Calculated properties

According to transition-state theory on HSE06-D3(BJ)//r2SCAN+rVV10, the etch step (*O)2SiF2 + CH3F(g) → (*O)SiF3 + *OCH3 (CH3F breaking the Si-O back bond) on α-quartz SiO2(0001) with 9.7 F per nm² (1.44 nm² cell) (remark: r2SCAN+rVV10 missed its lab check on barriers) has a log10 of the forward rate per vacant site (s⁻¹) from the gas at a reactant partial pressure of 1 Torr and 25 °C of -46.8, a log10 of the forward rate per vacant site (s⁻¹) from the gas at a reactant partial pressure of 1 Torr and 250 °C of -26.2, a log10 of the forward rate per vacant site (s⁻¹) from the gas at a reactant partial pressure of 1 Torr and 600 °C of -15.0 and a log10(k/s⁻¹) for barrier crossing from the adsorbed state at 25 °C of -38.9.

At the transition-state theory on r2SCAN+rVV10 level, the reaction SiH4(g) + H* → SiH3* + H2(g) (exchange with a surface group; the molecule's Si atom gives one of its own H atoms to the leaving group, and takes the surface's) at a surface Si atom on hydrogen-covered silicon (001)-2×1 surface with its in-plane lattice parameter changed by −3.0% (2.22 nm² cell) (remark: not checked against measurements) shows a log10 of the rate in s⁻¹ per unoccupied site for gas-phase reactant at 1 Torr crossing the barrier at 400 °C of -11.1, a log10 of the rate in s⁻¹ per unoccupied site for gas-phase reactant at 1 Torr crossing the barrier at 600 °C of -7.2, a log10 of the rate in s⁻¹ per unoccupied site for gas-phase reactant at 1 Torr crossing the barrier at 800 °C of -4.7 and a log10 of the rate in s⁻¹ per unoccupied site for gas-phase reactant at 1 Torr crossing the barrier at 1000 °C of -2.9.